the reaction WOCl4* + AlH2* → WOCl3* + AlH2Cl* on W(110) / RPBE//rev-vdW-DF2 (remark: close to its periodic image, so may depend on the cell's size; the barrier may be far too high, as the path may not begin at the reactant's lowest pose; only an estimate, as no saddle converged) / reaction barrier referenced to the separately adsorbed reactants: 0.58 eV
gaseous SbHF, name: fluorohydridoantimony / ωB97M-V without VV10//ωB97X-D3(BJ) (remark: not checked against measurements) / mean static electronic polarisability: 6.28 Å^3
free pair of neutral silicon and molybdenum atoms, lowest-energy electronic solution found, vs. two non-interacting atoms / scalar-relativistic CCSD(T) (remark: not checked against measurements) / interatomic potential energy U(r) at r = 2.2 Å: -1.887 eV
bare ruthenium(0001), reaction HfCp(NMe2)3 → Hf(C5H5)(NMe2)2* + NMe2* (HfCp(NMe2)3 = (cyclopentadienyl)tris(dimethylamido)hafnium) at a full inhibitor layer of trimethylamine (bound by NMe3 → C3H8N* + ½ H2; 3.2 per nm²), supercell area of 1.57 nm² / rev-vdW-DF2//r2SCAN+rVV10 (remark: not checked against measurements; from a constrained structure, not a true saddle; the inhibitors move aside, over an unknown barrier) / apparent activation energy relative to the separated reactants: 2.02 eV / activation barrier from the adsorbed state: 2.73 eV / inhibitor-induced shift in transition-state energy (inhibited minus uninhibited surface, each at its best site): 3.80 eV
CaF2 [Fm-3m], Sn on Ca's site / r2SCAN with HSE06 band edges (remark: such peaks were too low in GaN) / emission peak energy for radiative electron capture in charge state +2: 2.77 eV
the gas-phase dissociative ionization e⁻ + LuBr → Lu + Br⁺ + 2 e⁻ / B2GP-PLYP-D3(BJ)//ωB97X-D3(BJ) (remark: not checked against measurements; includes a large, rough spin-orbit shift; an atom's spin-orbit lowering may be too small) / thermochemical threshold at 0 K: 16.73 eV
H at an interstitial site in amorphous In-Ga-Zn oxide (In:Ga:Zn = 2:1:1 at. ratio), average of 4 sites, each surrounded by 1 In + 1 Ga / HSE06 (remark: a learned potential made the glass; probably too shallow; leaves out levels buried in the valence band) / filled Kohn-Sham level of H relative to the conduction band minimum, charge -1: -2.04 eV
gas-phase reaction SiH3(vinyl) → SiH4 + C2H2 / ωB97M(2)//PBE0-D3(BJ) (remark: not checked against measurements) / enthalpy of reaction at 298 K: 168.8 kJ/mol
a-Si3N4 with mixed NH2/NH termination (restructured, 1.7 NH2 groups/nm² exchanged for Br), cell area 1.16 nm² / r2SCAN+rVV10 (remark: one patch of a glass that a learned potential made) / q_Br from Bader charge analysis, averaged over added Br with 1 Si in the first coordination shell: -0.73 e / mean Br-Si bond distance for added Br coordinated to 1 Si: 2.286 Å
amorphous HfO2 with 6.7 F per nm², ligand transfer F* + Hhfac → hfac* + HF, which hands hfac to a top Hf atom (originally bonded to 5 F and 1 O), 1.19 nm² cell / ωB97M-V//r2SCAN+rVV10 (remark: r2SCAN+rVV10 missed its lab check on barriers; a higher saddle may lie on the way; a lower path may exist; one patch of a glass that a learned potential made; the barrier may be largely the molecule's release from another site; the surface is metastable, as it has a lower form) / activation energy from the adsorbed state: 1.12 eV / ETS relative to the separated reactants: -0.34 eV / activation energy of the reverse reaction, measured from the adsorbed products: 0.13 eV / highest overall barrier between any state and a later state, with the desorption step counted: 1.12 eV
In-Ga-Zn oxide (amorphous, 3:2:1 metal atomic ratio), Ga atom (bonded to 5 O; to 6 O without the defect; 2.37 Å from the defect) at an O vacancy (charge 0; the missing O was bonded to 2 In and 2 Ga; nearest metals In at 1.9 Å, Ga at 2.2 Å, In at 2.3 Å, Ga at 2.4 Å and In at 2.9 Å) / LAK on r2SCAN geometries (remark: such values missed their lab check; a learned potential made the glass) / ⁷¹Ga C_Q: -7.4 MHz
the gas-phase dissociative ionization e⁻ + InCl2(SMe) → InCl(SMe) + Cl⁺ + 2 e⁻ / CCSD(T)//ωB97X-D3(BJ) (remark: not checked against measurements) / thermochemical threshold at 0 K: 16.68 eV
surface reaction CHCH(CH)O* + O* ⟶ CHCH(C)O* + OH* on the Ir(211) slab / RPBE//rev-vdW-DF2 (remark: not checked against measurements) / reaction energy E_rxn, non-interacting separate adsorbates: 0.15 eV
OH-terminated amorphous Al2O3 (7.2 OH nm⁻²), reaction [C4H9O3P]H* + MoO2Cl2 → [C4H9O3P]MoOCl2(OH)* at a full inhibitor layer of butylphosphonic acid (bound by BuPO3H2 + OH* → PC4H10O3* + H2O; 5.4 per nm²), at a gas pressure of 10 Pa, in a 1.11 nm² simulation cell / transition-state theory on optB88-vdW//r2SCAN+rVV10 (remark: not checked against measurements; an unconfirmed saddle; one patch of a glass that a learned potential made; the product can fall back, so it assumes a further step that takes 1 s; the reference layer relaxed to a lower form; the slab has a lower form; with estimated vibrations) / log10(r_net / s⁻¹) per site at 250 °C, competing reactions neglected: -13.1 / log10(r_net / s⁻¹) per site at 400 °C, competing reactions neglected: -13.2 / log10(r_net / s⁻¹) per site at 550 °C, competing reactions neglected: -13.2
P63mc phase of GaN incorporating 1.2×10²¹ Se atoms per cm³ in place of 2.78% of its N atoms, periodically repeated neutral dopants, lattice constants fixed at the undoped r2SCAN values, no SOC / HSE06 on r2SCAN geometries (remark: not checked against measurements) / penetration of the Fermi level into the rigid conduction band of the undoped host filled with as many electrons: 1.329 eV / density of states at the Fermi energy for a rigid-band model of the pristine host with equal electron density: 2e+21 per eV per cm³
single Sc atom on defective monolayer h-BN (divacancy, free-standing) / RPBE on r2SCAN+rVV10 geometries (remark: the same calculation in r2SCAN+rVV10 missed its lab check) / binding energy at the most stable site, relative to the free atom (positive = bound): 7.70 eV / relative energy of the permeation transition state (reference: isolated atom): -6.69 eV / ΔE at the most stable site, relative to an adatom on the defect-free sheet: -7.76 eV / transition-state energy of through-layer migration, adatom on the pristine layer as reference: -6.75 eV